Calculated properties

[DD-PBE0] one excess H₂O, molecular or hydrolysed into two hydroxyls, in a-GaZnO (Ga:Zn = 1:1), at a site beside a void where it rests at charge 0 as two hydroxyls, with O bonded to Ga at 1.92 Å, Zn at 2.12 Å, and O bonded to Zn at 2.07 Å, Zn at 2.13 Å, Zn at 2.20 Å, Fermi level at the conduction band minimum, against water vapour (remark: a learned potential made the glass; not checked against measurements, and a related check on crystals missed; without dispersion; one site in one model; includes a lasting rearrangement of the glass): defect formation energy, q = 0 = -1.30 eV
[RPBE//rev-vdW-DF2] adsorbed CH3O on Ir(111) (cyclopentadienyl precoverage 1.9 nm⁻²), in-plane cell area 1.61 nm² (remark: the same calculation in rev-vdW-DF2 missed its lab check on clean surfaces; the layer has a lower arrangement that the search missed): ΔE_form with CH4, H2O and H2 gases as the energy reference = 2.03 eV
[RPBE//rev-vdW-DF2] OH on Mo(110) in the presence of preadsorbed EtCp (2.3 ligands/nm²), in-plane cell area 1.75 nm² (remark: the same calculation in rev-vdW-DF2 missed its lab check on clean surfaces): E_form using H2O gas and H2 gas as references = -0.50 eV
[HSE06 (relaxed in HSE06)] Cl_i in a-In-Ga-O (In:Ga = 2:1), for EF at the CB minimum and ½Cl2 as the reservoir, at the position where Cl settles at charge -1 as chloride, with bond distances of 2.28 Å to Ga and of 2.78 and 2.86 Å to In (remark: a learned potential made the glass; not checked against measurements; one site in one model): defect formation energy, q = -1 = -0.24 eV